{"compound": "Bi3GaO6", "space_group": "Cmc21, No. 36", "method": "r2SCANh", "formation energy [eV atom⁻¹]": -1.40}